Relaxed structures from a DFT study of Sn on Si's site at the Si core of the 90° Shockley partial in SiC (F-43m)

They can include metastable forms and reference structures, such as a clean host or a free molecule. Learned potentials proposed many of the starting structures, and made any amorphous part.

The defect in the dipole's cell (C288Si287Sn, charge -2), relaxed in r2SCAN:
576
Lattice="15.0888 -15.1411 0.0158 16.9147 15.1411 -0.0209 0 0 12.3218" pbc="T T T"
C 12.053 -10.421 0.01
Si 13.834 -9.779 0.009
C 8.445 -7.883 0.017
C 13.823 -7.888 0.007
Si 15.606 -7.252 0.006
C 15.647 -5.367 0.005
C 20.924 -5.375 0.005
Si 22.695 -4.781 0.021
Si 6.573 -4.711 0.012
Si 17.43 -4.729 0.003
C 22.751 -2.896 0.023
C 27.842 -2.918 0.007
C 6.349 -2.845 0.012
C 12.215 -2.832 0.001
C 17.542 -2.843 0
Si 2.857 -2.195 0.012
Si 14.049 -2.203 0.002
C 2.605 -0.305 0.03
C 14.302 -0.317 0.003
Si 0.803 0.322 0.003
Si 6.004 0.404 0.013
C 16.283 2.212 -0.003
C 27.264 2.156 0.006
Si 18.082 2.842 -0.006
Si 29.039 2.828 -0.006
Si 12.827 2.889 -0.002
C 18.155 4.734 0
C 23.55 4.684 0.029
C 12.867 4.76 0.004
Si 25.35 5.332 0.005
Si 14.632 5.372 0.002
Si 19.948 5.352 0.005
C 9.338 7.245 -0.004
C 19.962 7.249 0.002
C 14.635 7.253 0.005
Si 11.103 7.851 0.018
Si 16.4 7.884 0
Si 21.749 7.878 0.007
C 11.079 9.715 0.047
C 16.359 9.773 -0.004
C 21.712 9.771 -0.003
Si 12.825 10.353 0.005
Si 18.122 10.406 -0.007
C 18.017 12.297 -0.014
Si 14.465 12.906 -0.017
Si 10.916 0.478 0.138
Si 23.538 2.758 0.065
Si 24.518 -2.322 0.171
C 25.055 -0.498 0.606
Si 8.806 0.548 1.171
C 26.589 -0.495 1.317
C 13.048 -12.938 1.547
C 14.736 -10.409 1.548
C 20.024 -10.355 1.532
Si 16.502 -9.768 1.548
C 11.132 -7.896 1.549
C 16.489 -7.885 1.545
C 21.772 -7.875 1.537
Si 12.931 -7.258 1.55
Si 23.543 -7.289 1.549
Si 18.257 -7.243 1.543
C 12.973 -5.361 1.549
C 18.29 -5.366 1.543
C 7.556 -5.292 1.547
Si 9.403 -4.703 1.542
Si 14.777 -4.73 1.545
Si 20.062 -4.745 1.545
C 20.149 -2.864 1.539
C 14.891 -2.841 1.549
Si 16.701 -2.202 1.54
C 22.172 -0.378 1.49
C 16.943 -0.316 1.526
Si 18.762 0.315 1.497
Si 30.168 0.31 1.512
C 3.252 2.233 1.534
C 13.652 2.217 1.54
C 18.964 2.204 1.528
C 8.452 2.351 1.472
Si 15.431 2.846 1.539
Si 20.793 2.807 1.533
Si 4.972 2.92 1.518
Si 10.209 2.954 1.525
C 15.498 4.736 1.542
C 20.849 4.713 1.543
C 26.243 4.664 1.54
C 10.223 4.802 1.536
Si 6.693 5.411 1.507
Si 11.994 5.38 1.543
Si 17.277 5.365 1.541
C 17.289 7.259 1.541
C 22.668 7.253 1.55
Si 13.748 7.871 1.547
Si 19.069 7.887 1.541
C 13.711 9.748 1.549
C 19.033 9.785 1.537
Si 15.459 10.392 1.537
Si 20.811 10.427 1.538
C 15.364 12.279 1.525
Si 17.101 12.929 1.526
C 16.881 14.82 1.519
Si 14.809 -12.295 1.55
Si 11.13 -9.808 1.552
Si 7.547 -7.231 1.558
C 23.539 -5.442 1.558
Si 25.288 -4.837 1.625
C 3.788 -2.814 1.569
C 9.548 -2.816 1.606
Si 21.92 -2.266 1.553
Si 26.961 -2.33 1.555
Si 11.393 -2.173 1.555
Si 5.561 -2.145 1.58
C 5.315 -0.25 1.611
C 11.765 -0.306 1.593
Si 3.467 0.347 1.566
Si 13.511 0.323 1.561
Si 26.263 2.728 1.553
Si 22.654 5.33 1.569
C 11.989 7.244 1.556
C 25.261 -2.994 1.715
C 24.381 2.109 1.657
Si 23.916 0.235 1.868
C 9.092 -0.273 2.889
C 29.274 -0.339 3.011
Si 21.337 0.273 3.019
Si 27.397 0.264 2.964
Si 7.577 2.961 3.016
C 7.576 4.812 3.043
C 15.71 -12.927 3.089
Si 17.459 -12.283 3.093
C 12.049 -10.428 3.089
C 17.392 -10.401 3.087
Si 13.832 -9.784 3.088
Si 19.144 -9.751 3.081
C 8.444 -7.886 3.097
C 13.824 -7.894 3.087
C 19.128 -7.882 3.082
Si 15.606 -7.255 3.085
Si 20.89 -7.266 3.079
Si 10.247 -7.248 3.094
C 15.648 -5.369 3.084
C 20.9 -5.41 3.084
C 10.278 -5.339 3.093
Si 22.664 -4.84 3.091
Si 12.098 -4.717 3.095
Si 17.431 -4.729 3.082
Si 6.657 -4.635 3.093
C 22.674 -3.015 3.088
C 27.844 -2.905 3.103
C 12.207 -2.818 3.116
C 17.54 -2.846 3.08
C 6.647 -2.668 3.086
Si 2.849 -2.198 3.096
Si 14.05 -2.197 3.099
Si 19.324 -2.217 3.076
Si 8.636 -2.113 3.058
C 2.612 -0.306 3.09
C 14.309 -0.314 3.112
C 19.549 -0.33 3.056
Si 0.815 0.323 3.072
Si 10.874 0.345 3.09
Si 16.111 0.32 3.086
C 11.018 2.238 3.059
C 16.291 2.212 3.077
C 21.659 2.161 3.096
C 27.239 2.161 3.065
C 5.82 2.359 3.064
Si 18.089 2.842 3.073
Si 29.028 2.817 3.061
Si 12.797 2.85 3.075
C 12.849 4.734 3.083
C 18.162 4.738 3.078
C 23.547 4.683 3.129
Si 25.35 5.327 3.087
Si 9.343 5.402 3.072
Si 14.623 5.36 3.082
Si 19.958 5.359 3.083
C 14.629 7.244 3.085
C 9.337 7.255 3.082
C 19.978 7.267 3.08
Si 11.107 7.847 3.101
Si 16.396 7.88 3.081
Si 21.772 7.905 3.085
C 11.088 9.699 3.129
C 16.356 9.769 3.078
C 21.763 9.831 3.075
Si 12.824 10.356 3.094
Si 18.119 10.404 3.076
C 18.012 12.295 3.07
Si 14.46 12.915 3.057
Si 6.008 0.506 3.21
Si 23.528 2.76 3.186
Si 24.353 -2.345 3.267
C 23.847 -0.513 3.73
Si 8.104 0.512 4.245
C 22.306 -0.498 4.404
C 26.732 -0.382 4.548
C 8.436 2.324 4.546
C 13.034 -12.943 4.622
Si 14.803 -12.301 4.628
C 14.732 -10.414 4.628
C 20.026 -10.359 4.629
Si 11.149 -9.789 4.633
Si 16.5 -9.772 4.626
C 11.145 -7.89 4.629
C 16.487 -7.889 4.625
C 21.774 -7.874 4.621
Si 12.939 -7.256 4.627
Si 23.544 -7.28 4.637
Si 7.547 -7.232 4.638
Si 18.254 -7.247 4.622
C 12.982 -5.365 4.627
C 18.286 -5.372 4.623
C 23.541 -5.426 4.644
C 7.554 -5.3 4.633
Si 20.056 -4.758 4.621
Si 9.376 -4.673 4.628
Si 14.783 -4.732 4.627
C 20.136 -2.887 4.619
C 3.805 -2.828 4.624
C 14.905 -2.847 4.629
C 9.416 -2.739 4.643
Si 21.902 -2.323 4.611
Si 26.955 -2.273 4.632
Si 16.708 -2.202 4.622
Si 5.579 -2.143 4.628
C 16.947 -0.317 4.621
Si 3.415 0.337 4.645
Si 13.448 0.336 4.645
Si 18.743 0.319 4.603
Si 30.147 0.307 4.571
C 3.251 2.231 4.621
C 13.642 2.22 4.62
C 18.953 2.21 4.617
Si 15.43 2.844 4.617
Si 20.774 2.823 4.621
Si 26.333 2.806 4.638
Si 4.976 2.914 4.618
Si 10.197 2.899 4.597
C 15.497 4.735 4.621
C 20.842 4.725 4.627
C 26.278 4.708 4.623
C 10.215 4.767 4.608
Si 22.647 5.343 4.649
Si 6.695 5.408 4.593
Si 11.986 5.367 4.625
Si 17.278 5.364 4.619
C 11.986 7.234 4.638
C 17.291 7.258 4.62
C 22.666 7.262 4.631
Si 13.747 7.864 4.627
Si 19.071 7.886 4.62
C 13.713 9.74 4.628
C 19.037 9.782 4.614
Si 15.459 10.394 4.617
Si 20.817 10.423 4.614
C 15.362 12.284 4.604
Si 17.102 12.93 4.605
C 16.882 14.823 4.585
Si 25.297 -4.826 4.684
C 25.275 -2.974 4.74
Si 11.317 -2.159 4.658
C 5.16 -0.279 4.679
C 11.581 -0.272 4.694
C 24.553 2.141 4.742
Si 24.984 0.26 4.954
C 7.825 -0.281 5.959
Si 21.51 0.264 6.049
Si 8.333 -2.138 6.096
C 19.64 -0.334 6.102
C 29.356 -0.342 6.126
Si 27.562 0.262 6.082
C 21.69 2.163 6.138
C 5.87 2.261 6.143
Si 7.587 2.937 6.099
C 7.576 4.794 6.126
Si 9.344 5.387 6.147
C 18.027 12.299 6.146
Si 14.463 12.905 6.144
C 15.705 -12.928 6.17
Si 17.454 -12.282 6.17
C 12.055 -10.425 6.171
C 17.391 -10.397 6.167
Si 13.835 -9.782 6.17
Si 19.143 -9.736 6.16
C 8.445 -7.883 6.178
C 13.826 -7.892 6.168
C 19.133 -7.865 6.162
Si 15.608 -7.254 6.166
Si 10.245 -7.249 6.165
Si 20.9 -7.245 6.16
C 15.651 -5.369 6.166
C 20.924 -5.375 6.166
C 10.28 -5.337 6.152
Si 22.695 -4.781 6.182
Si 6.606 -4.694 6.173
Si 12.103 -4.721 6.163
Si 17.433 -4.729 6.163
C 22.751 -2.897 6.184
C 27.84 -2.919 6.168
C 6.529 -2.8 6.169
C 12.213 -2.832 6.161
C 17.548 -2.843 6.161
Si 2.873 -2.195 6.172
Si 14.05 -2.202 6.163
Si 19.337 -2.214 6.152
C 2.61 -0.307 6.191
C 14.302 -0.316 6.163
Si 0.805 0.321 6.164
Si 16.101 0.324 6.151
Si 6.049 0.364 6.175
C 16.284 2.214 6.158
C 27.263 2.155 6.167
C 11.072 2.341 6.152
Si 18.083 2.844 6.155
Si 23.538 2.759 6.226
Si 29.04 2.825 6.155
Si 12.829 2.893 6.16
C 18.157 4.738 6.161
C 23.55 4.685 6.19
C 12.868 4.762 6.165
Si 25.35 5.332 6.166
Si 14.633 5.373 6.163
Si 19.952 5.357 6.166
C 9.337 7.243 6.157
C 14.636 7.254 6.166
C 19.969 7.258 6.163
Si 11.103 7.85 6.179
Si 16.402 7.886 6.161
Si 21.759 7.891 6.168
C 11.078 9.713 6.208
C 16.362 9.775 6.157
C 21.734 9.794 6.158
Si 12.824 10.353 6.166
Si 18.127 10.409 6.154
Si 24.518 -2.322 6.332
Si 10.919 0.491 6.299
C 25.055 -0.499 6.767
Si 8.818 0.505 7.326
C 26.589 -0.495 7.478
C 9.422 -2.736 7.59
C 8.447 2.321 7.624
C 13.049 -12.94 7.708
Si 14.809 -12.296 7.71
C 14.736 -10.41 7.709
C 20.026 -10.36 7.688
Si 11.131 -9.811 7.71
Si 16.502 -9.769 7.708
C 11.136 -7.902 7.703
C 16.49 -7.886 7.706
C 21.771 -7.874 7.695
Si 12.934 -7.26 7.707
Si 23.543 -7.29 7.71
Si 7.547 -7.23 7.72
Si 18.257 -7.243 7.703
C 12.978 -5.365 7.704
C 18.291 -5.366 7.704
C 23.539 -5.442 7.719
C 7.554 -5.296 7.71
Si 9.378 -4.669 7.667
Si 14.781 -4.731 7.703
Si 20.062 -4.745 7.706
C 20.15 -2.864 7.7
C 3.823 -2.81 7.717
C 14.899 -2.842 7.702
Si 21.92 -2.266 7.714
Si 26.96 -2.331 7.716
Si 11.361 -2.156 7.681
Si 16.706 -2.202 7.698
Si 5.614 -2.141 7.733
C 22.172 -0.377 7.651
C 16.944 -0.316 7.685
Si 3.475 0.346 7.722
Si 13.512 0.325 7.72
Si 18.763 0.315 7.657
Si 30.168 0.31 7.672
C 3.256 2.231 7.692
C 13.653 2.219 7.701
C 18.965 2.205 7.689
Si 26.263 2.728 7.714
Si 15.432 2.848 7.7
Si 20.793 2.808 7.694
Si 4.976 2.912 7.673
Si 10.203 2.944 7.685
C 15.499 4.738 7.703
C 20.849 4.714 7.704
C 26.243 4.664 7.7
C 10.219 4.795 7.698
Si 22.654 5.332 7.729
Si 6.692 5.412 7.663
Si 11.991 5.377 7.705
Si 17.279 5.367 7.702
C 11.988 7.242 7.717
C 17.292 7.261 7.702
C 22.669 7.256 7.711
Si 13.748 7.87 7.707
Si 19.073 7.891 7.702
C 13.711 9.748 7.709
C 19.041 9.79 7.697
Si 15.46 10.393 7.697
Si 20.823 10.433 7.697
C 15.364 12.279 7.683
Si 17.101 12.929 7.682
C 16.881 14.82 7.678
Si 25.288 -4.837 7.785
C 5.331 -0.253 7.77
C 11.765 -0.3 7.75
C 24.381 2.109 7.818
C 25.26 -2.994 7.876
Si 23.916 0.235 8.029
C 9.094 -0.271 9.062
Si 27.397 0.264 9.124
C 15.709 -12.927 9.249
C 12.049 -10.428 9.25
C 17.392 -10.4 9.246
Si 13.832 -9.784 9.248
Si 19.144 -9.751 9.238
C 13.824 -7.894 9.247
C 19.128 -7.882 9.241
Si 15.606 -7.255 9.245
Si 20.89 -7.265 9.239
Si 10.247 -7.247 9.237
C 15.648 -5.369 9.244
C 20.9 -5.41 9.245
C 10.278 -5.337 9.214
Si 12.099 -4.717 9.239
Si 17.431 -4.729 9.243
C 22.674 -3.015 9.25
C 12.211 -2.818 9.236
C 17.54 -2.846 9.24
Si 2.85 -2.198 9.243
Si 14.053 -2.197 9.241
Si 19.324 -2.217 9.237
Si 8.635 -2.11 9.152
C 2.612 -0.305 9.243
C 19.549 -0.33 9.217
C 29.275 -0.339 9.172
Si 0.815 0.323 9.229
Si 16.112 0.321 9.245
Si 21.337 0.273 9.18
C 11.018 2.238 9.22
C 16.291 2.212 9.238
C 27.239 2.161 9.226
C 5.814 2.366 9.226
Si 18.09 2.842 9.234
Si 29.028 2.817 9.221
Si 12.796 2.85 9.236
Si 7.572 2.966 9.165
C 12.849 4.734 9.244
C 18.163 4.738 9.239
C 7.574 4.817 9.197
Si 25.35 5.327 9.248
Si 9.342 5.402 9.233
Si 14.622 5.36 9.242
Si 19.958 5.359 9.243
C 14.629 7.244 9.245
C 9.337 7.256 9.242
C 19.978 7.267 9.242
Si 16.396 7.88 9.241
Si 21.772 7.906 9.247
C 16.356 9.769 9.237
C 21.763 9.832 9.238
Si 18.12 10.405 9.234
C 18.012 12.295 9.221
Si 14.46 12.915 9.216
Si 17.458 -12.282 9.251
C 8.444 -7.886 9.257
Si 22.664 -4.84 9.252
Si 6.657 -4.634 9.257
C 27.844 -2.905 9.263
C 6.649 -2.667 9.263
C 14.31 -0.314 9.269
Si 10.876 0.345 9.252
C 21.659 2.161 9.257
Si 23.528 2.76 9.347
C 23.547 4.683 9.29
Si 11.106 7.847 9.262
C 11.088 9.7 9.29
Si 12.824 10.356 9.255
Si 24.353 -2.345 9.429
Si 6.003 0.513 9.369
C 23.847 -0.513 9.891
Si 8.093 0.555 10.391
C 9.537 -2.81 10.635
C 22.306 -0.498 10.565
C 26.733 -0.382 10.709
Si 30.148 0.308 10.731
C 8.433 2.356 10.693
C 16.883 14.823 10.744
C 13.034 -12.942 10.783
Si 14.803 -12.3 10.788
C 14.732 -10.412 10.79
C 20.023 -10.351 10.787
Si 11.148 -9.785 10.791
Si 16.5 -9.771 10.787
C 11.142 -7.883 10.784
C 16.486 -7.888 10.786
C 21.774 -7.872 10.78
Si 12.937 -7.253 10.785
Si 23.544 -7.279 10.797
Si 7.547 -7.231 10.8
Si 18.254 -7.247 10.783
C 12.978 -5.361 10.781
C 18.285 -5.372 10.784
C 23.541 -5.425 10.805
C 7.556 -5.294 10.797
Si 20.056 -4.758 10.783
Si 25.297 -4.825 10.844
Si 9.399 -4.7 10.756
Si 14.78 -4.73 10.785
C 20.135 -2.887 10.781
C 3.772 -2.831 10.774
C 14.898 -2.846 10.783
Si 21.902 -2.323 10.772
Si 26.956 -2.273 10.793
Si 11.357 -2.173 10.783
Si 16.704 -2.202 10.78
Si 5.528 -2.144 10.781
C 5.146 -0.272 10.834
C 11.589 -0.28 10.849
C 16.946 -0.317 10.782
Si 3.405 0.34 10.801
Si 13.451 0.334 10.804
Si 18.743 0.318 10.764
C 3.245 2.234 10.78
C 13.642 2.219 10.78
C 18.953 2.209 10.778
Si 15.429 2.843 10.777
Si 20.774 2.822 10.782
Si 26.333 2.807 10.799
Si 4.967 2.927 10.776
Si 10.197 2.905 10.755
C 15.496 4.734 10.781
C 20.842 4.723 10.788
C 26.278 4.709 10.783
C 10.217 4.772 10.769
Si 22.647 5.342 10.809
Si 6.694 5.411 10.752
Si 11.987 5.369 10.786
Si 17.277 5.362 10.78
C 11.987 7.236 10.798
C 17.288 7.255 10.781
C 22.666 7.26 10.792
Si 13.748 7.864 10.787
Si 19.068 7.883 10.781
C 13.714 9.74 10.788
C 19.03 9.779 10.774
Si 15.459 10.393 10.776
Si 20.806 10.419 10.774
C 15.363 12.284 10.763
Si 17.102 12.93 10.761
C 25.275 -2.974 10.901
C 24.554 2.142 10.903
Si 24.985 0.261 11.115
C 7.768 -0.104 12.119
Si 21.509 0.264 12.21
Si 27.563 0.263 12.243
C 15.703 -12.927 12.331
Si 17.451 -12.281 12.333
C 17.391 -10.395 12.329
Si 19.142 -9.733 12.323
C 19.133 -7.863 12.324
Si 10.245 -7.25 12.326
Si 20.901 -7.246 12.322
C 10.282 -5.34 12.313
Si 12.104 -4.721 12.324
Si 19.334 -2.214 12.313
Sn 8.361 -2.142 12.27
C 19.638 -0.334 12.263
C 29.357 -0.341 12.287
Si 16.1 0.323 12.313
C 21.69 2.162 12.299
C 5.853 2.289 12.305
C 11.069 2.335 12.312
Si 7.582 2.945 12.259
C 7.574 4.8 12.287
Si 9.344 5.391 12.307
